DFT results

Crystal & Symmetry & System & Method & Result & measured \\
\hline
La$_4$YCu$_5$ & #123 & - & r2SCAN & near-Fermi-level density of states (DOS, window half-width ≈ 0.4 eV) 0.877 states/eV per atom & - \\
Zr$_2$Nb$_3$Fe & #166 & Ta substitutional on Nb (Ta$_{\mathrm{Nb}}$), 1 of 12 replaced & BEEF-vdW & near-Fermi-level density of states (DOS, window half-width ≈ 0.4 eV) 0.939 states/eV per atom & - \\
Mg$_2$NiGa$_8$ & #65 & Pb substitutional on Ga (Pb$_{\mathrm{Ga}}$) (site 2 of 3), 1 of 24 replaced & HISS & near-Fermi-level density of states (DOS, window half-width ≈ 0.4 eV) 0.300 states/eV per atom & - \\
Y$_6$Zn$_5$Sn & #12 & Ni substitutional on Zn (Ni$_{\mathrm{Zn}}$) (site 2 of 3), 1 of 10 replaced & r2SCAN-L & near-Fermi-level density of states (DOS, window half-width ≈ 0.4 eV) 0.712 states/eV per atom & - \\
Ca2Ga7Ge & P-4m2 & - & r2SCAN & near-Fermi-level density of states (DOS, window half-width ≈ 0.4 eV) 0.238 states/eV per atom & - \\
MnAl (manganese aluminum) & #221 & - & HSE06 & near-Fermi-level density of states (DOS, window half-width ≈ 0.4 eV) 0.331 states/eV per atom; DOS spin polarization near E$_F$ -55.68 %; max. atomic spin moment m$_s$ 3.915 Bohr magnetons & MnAl (τ, P4/mmm): ordered moment 1.94 μB (for Mn) \\
Ti$_2$VRuO$_6$ & #146 & neutral Ti vacancy (Vac$_{\mathrm{Ti}}$) (site 2 of 2), 40 atoms per supercell & PBEsol & near-Fermi-level density of states (DOS, window half-width ≈ 0.4 eV) 0.527 states/eV per atom; DOS spin polarization near E$_F$ 61.21 %; net spin magnetisation per cell 7.988 Bohr magnetons; max. atomic spin moment m$_s$ 1.522 Bohr magnetons & - \\
W$_3$Cr & #225 & Ni substitutional on Cr (Ni$_{\mathrm{Cr}}$), 1 of 8 replaced & r2SCAN & near-Fermi-level density of states (DOS, window half-width ≈ 0.4 eV) 0.551 states/eV per atom & - \\